Simulation summary

GGA-PBEsol gives NaVSb2 (P-6m2) an E_f of -0.23 eV atom⁻¹.